Crystal & Symmetry & Case & Theory & Remark & Result \\
\hline
Mg/Ta-codoped ZrO₂ in the antipolar Pbca phase, 6.25 cation% Mg and 12.5 cation% Ta & - & unstressed, disorder represented by a single Zr₂₆Ta₄Mg₂O₆₄ quasirandom cell & r2SCAN+rVV10 & not checked against measurements & energy relative to the polar orthorhombic Pca2_1 phase -7.6 meV per formula unit \\
bilayer of GaSe-type GaInS2 (S-In-Ga-S from the bottom) on GaSe-type GaInS2 (S-Ga-In-S from the bottom) sliding from AbbA BccB to AbbA CaaC stacking & - & site order: bottom to top, uppercase = anion & r2SCAN+rVV10 & not checked against measurements & barrier height per unit area along the sliding path 1.206 meV/Å^2; 2D stiffness coefficient C11 of a single layer 77.9 N/m; 2D stiffness coefficient C12 of a single layer 22.3 N/m \\
amorphous Ga₂O₃ & - & Ga atom (bonded to 4 O; 2.07 Å from the defect) at an O vacancy (charge +2; the missing O was bonded to 3 Ga; nearest metals Ga at 1.9 Å, Ga at 2.1 Å, Ga at 2.4 Å, Ga at 3.5 Å and Ga at 3.5 Å) & r2SCAN & such values missed their lab check; a learned potential made the glass; the sign means little, as η is near 1 & ⁷¹Ga quadrupole coupling constant (C_Q) -13.6 MHz; electric-field-gradient (EFG) asymmetry η 0.97 \\
β-Si₃N₄(0001) surface with 6.0 NH₂/nm² and 6.0 NH/nm² & - & reaction N-H* + Mg(EtCp)2 → N-Mg(EtCp)* + EtCpH (first ligand exchange), lateral cell size 1.50 nm² & rev-vdW-DF2//r2SCAN+rVV10 & not checked against measurements; a ligand has slipped in that state & reactant Ead (negative for exothermic adsorption) -0.71 eV \\
gaseous SiHBrClSiBr3 & - & - & ωB97X-D3(BJ) & - & μ_tot 0.76 D \\
slab model of the antipolar orthorhombic Pbca HfO₂ (100) surface (free-standing, 6 cation layers) & - & Miller indices referred to a 10.0 × 5.2 × 5.0 Å cell, under -3% biaxial strain, clean surfaces & r2SCAN+rVV10 & not checked against measurements; it may have no barrier to the lower form; only metastable; the k-mesh can miss a band edge & EEA from the bulk CB edge on the high-vacuum-level side of the film 3.36 eV; depth of the bulk conduction band minimum below vacuum on the lower-vacuum-level side 3.31 eV \\
zircon-type hafnium(IV) silicate & - & Al_{Si}-Al_{Si} complex, minimum-energy configuration at every charge state & DD-r2SCAN & the pair may not be bound; not checked against measurements & (0/2-) thermodynamic transition level above the valence band edge 1.83 eV; dε(0/-2)/dP, referenced to the VBM 7 meV/GPa; pressure coefficient of the (0/-2) transition level relative to the conduction band, as depth below the CBM 17 meV/GPa \\
Si(111) slab with Br surface coverage of 10.4 atoms per square nanometre, built from the bare (2×2) surface with adatoms and rest atoms & - & A = 1.53 nm² per surface cell & r2SCAN+rVV10 & a rebuilt layer, which a real surface needn't reach; from a provisional projection & initial-state average ICOHP of the back bonds to Si left unbroken, for surface Si that gains 1 added Br neighbours -5.17 eV; back-bond strength as mean ICOHP after modification, intact Si–Si bonds of surface Si bonded to 1 added Br -5.53 eV \\
amorphous oxide of Ga and Zn in the atomic ratio 1:5 & - & Zn atom (bonded to 4 O; 2.81 Å from the defect) at interstitial H (charge +1; as a hydroxyl; nearest metals Zn at 2.4 Å, Zn at 2.5 Å, Zn at 2.6 Å, Zn at 2.8 Å and Zn at 2.8 Å) & r2SCAN & such values missed their lab check; a learned potential made the glass & nuclear quadrupole coupling constant C_Q of ⁶⁷Zn 11.5 MHz; electric-field-gradient (EFG) asymmetry η 0.37 \\
amorphous In-Ga-Zn oxide (In:Ga:Zn = 1:4:1) & - & O atom (bonded to 3 Ga; to 2 Ga without the defect; 2.74 Å from the defect) at an O vacancy holding one H (charge +1; as H on metal; the missing O was bonded to 3 Ga; nearest metals Ga at 1.7 Å, Ga at 1.9 Å, Ga at 2.4 Å, Ga at 3.6 Å and Ga at 3.8 Å) & HSE06 on r2SCAN geometries & such values missed their lab check; a learned potential made the glass & electric quadrupole coupling constant C_Q of the O-17 nucleus 5.45 MHz \\
diffusion of the pair of substitutional Ag and a vacancy on Al sites along the coincidence interface of Al3Sc(111) with O-terminated α-quartz SiO2(0001) & - & 3:4 surface unit cells, twist angle 30°, in-plane strain in SiO₂ of 1.7% and 1.7% & PBEsol & the same calculation in r2SCAN missed its lab check; an idealized interface; a lower structure may exist & Em along [101̄] 1.75 eV; Em along [1̄21̄] 1.75 eV; lowest-direction migration energy relative to bulk 0.61 eV; migration barrier in the easiest direction minus the bulk's, plus the segregation energy -0.94 eV \\
gas-phase reaction Ta(NH₂)₂I₃ + NH₃ → Ta(NH₂)₃I₂ + HI & - & - & CCSD(T)//ωB97X-D3(BJ) & the same calculation in ωB97M-V missed its lab check on activation energies; the saddle lies below the separated products; its basis overbinds saddles with such heavy atoms, so the barrier is probably too low & enthalpic barrier at 298 K from infinitely separated reactants along the singlet reaction path 23.4 kJ/mol \\
amorphous oxide of In and Zn in the atomic ratio 5:1 & - & In atom (bonded to 5 O and 1 H; to 5 O without the defect; 1.98 Å from the defect) at interstitial H (charge -1; as H on metal; nearest metals Zn at 1.7 Å, In at 2.0 Å, Zn at 2.5 Å, Zn at 3.2 Å and In at 3.3 Å) & HSE06 on r2SCAN geometries & such values missed their lab check, which had only other elements; a learned potential made the glass; usually not the lowest form at this charge & nuclear quadrupole interaction constant C_Q(¹¹⁵In) -139 MHz \\
niobium trialuminide (NbAl₃) & I4/mmm & vacancy-mediated migration of indium, on the Al sublattice, in a pair with one Al vacancy & r2SCAN & this method missed its lab check & diffusion activation energy at constant vacancy concentration 0.87 eV \\
Sn on Ga's site with added H near the interface of amorphous Al2O3 on β-Ga2O3(-201) & - & 7.0 Å inside β-phase Ga₂O₃ from interface #1 & HSE06 & one site in one model; its depth differs with its charge; not checked against measurements & binding energy (positive if bound) relative to a free H atom (Fermi level at the VBM of β-Ga2O3) 4.85 eV; binding energy (positive if bound) relative to a free H atom (Fermi level at mid-gap of β-Ga2O3) 2.75 eV; binding energy (positive if bound) relative to a free H atom (Fermi level at the CBM of β-Ga2O3) 0.65 eV \\
HCOOH(ads) → CHOH(ads) + O(ads) on Ru(0001) at a PF₃ precoverage of 2.9 nm⁻² & - & lateral cell area: 1.02 nm² & harmonic transition-state theory on rev-vdW-DF2 & this method missed its lab check on clean surfaces' barriers; any barrier to entering the layer is left out & log10 of the reactive sticking coefficient at 300 °C, neglecting site blocking by the layer -3.0 \\
InGaZnO₄ quenched into the amorphous state at 3 K ps⁻¹ & - & O atom (bonded to 2 In, 1 Ga and 1 Zn; to 1 In, 1 Ga and 1 Zn without the defect; 3.32 Å from the defect) at an O vacancy with one H 3.6 Å away (charge -1; as H on metal; the missing O was bonded to 2 In and 1 Zn; the metals nearest to the vacant site are Zn at 1.4 Å, Ga at 1.5 Å, In at 2.4 Å, Zn at 2.9 Å and Zn at 3.5 Å) & r2SCAN & such values missed their lab check; a learned potential made the glass; metals trap two of the electrons, and in HSE06 such forms are almost never as stable as charge +1; the sign means little, as η is near 1 & electric quadrupole coupling constant C_Q of the O-17 nucleus 2.22 MHz; electric-field-gradient (EFG) asymmetry η 0.97 \\
fluorine-passivated wurtzite ZnO(101̄0) with 11.9 fluorine atoms per nm² & - & ligand transfer F* + MoO2Cl2 → Cl* + MoO2FCl, which hands Cl to a top Zn atom (originally bonded to 4 F and 1 O), A = 1.34 nm² per surface cell & HSE06-D3(BJ)//r2SCAN+rVV10 & r2SCAN+rVV10 missed its lab check on barriers; a lower path may exist; other bonds change too; the surface is metastable, as it has a lower form & activation energy from the adsorbed state 0.42 eV; transition state energy with respect to the separated reactants -0.50 eV; reverse activation energy from the adsorbed products 0.01 eV \\
SiHCl₃ on amorphous Al₂O₃ (7.2 F per nm²) & - & coverage 0.90 per nm², reacted: split into SiHCl2 (on O) and Cl (on Al), 1 Si-Cl bond opened & HSE06-D3//r2SCAN+rVV10 & not checked against measurements; one small patch, and a learned potential made the glass; the surface is metastable, as it has a lower form; other products may be lower & energy change on reactive adsorption of the gas-phase molecule (negative if exothermic) -1.44 eV \\
gas-phase reaction [IrCl(PF3)2]2 → 2 IrCl(PF3)2 & - & - & a collision-limit estimate on r2SCAN-D4//PBE0-D3(BJ) & not checked against measurements & log10 k∞ (s⁻¹), upper bound, 200 °C -2.9; log10 k∞ (s⁻¹), upper bound, 300 °C 1.0; log10 k∞ (s⁻¹), upper bound, 400 °C 3.8 \\
lone gallium atom on a free-standing one-layer 1T-HfSe₂ membrane with two Se vacancies, one in each face and as near each other as possible & - & - & RPBE on r2SCAN+rVV10 geometries & the same calculation in r2SCAN+rVV10 missed its lab check; the empty opening is metastable & binding energy at the most stable site, relative to the free atom (positive = bound) 1.89 eV; energy at the most stable site relative to an adatom on the pristine sheet -0.11 eV \\
Si dangling bond (backed by two Si and one O) with added Br near the interface of SiO2 on Si0.75Ge0.25(001) strained to Si & - & 0.8 Å from interface 2 on the Si₀.₇₅Ge₀.₂₅ side & HISS & one site in one model; the site was built around H, so may be tight; a lower structure may be missing; not checked against measurements & passivation reaction energy relative to Br₂ molecules, with the Fermi level at Si₀.₇₅Ge₀.₂₅ midgap (negative if exothermic) -0.41 eV; passivation energy ΔE_pass with HBr as precursor and 1/2 H₂ as by-product (negative = exothermic), EF at midgap of Si₀.₇₅Ge₀.₂₅ 0.16 eV \\
bare monoclinic ZrO2(-111) & - & etch step *ZrF + HF(g) → *ZrF-F + H (on 1 O), where F is shared with Zr (HF splitting its H-F bond; once the site has reacted with 1 HF), 1.33 nm² cell & rev-vdW-DF2//r2SCAN+rVV10 & not checked against measurements & binding energy of the reactant on the surface before reaction (negative if bound) -1.08 eV; reaction energy ΔEr from the isolated reactants to the product -1.28 eV \\
amorphous indium gallium zinc oxide with an atomic ratio of In:Ga:Zn = 5:1:6 & - & O atom (bonded to 1 In and 3 Zn; 3.65 Å from the defect) at an O vacancy holding one H (charge +1; as H on metal; the missing O was bonded to 2 In and 1 Ga; nearest metals Ga at 1.8 Å, In at 2.5 Å, In at 2.5 Å, Zn at 3.2 Å and In at 3.6 Å) & r2SCAN & such values missed their lab check; a learned potential made the glass & electric quadrupole coupling constant C_Q of the O-17 nucleus 3.06 MHz; electric-field-gradient (EFG) asymmetry η 0.83 \\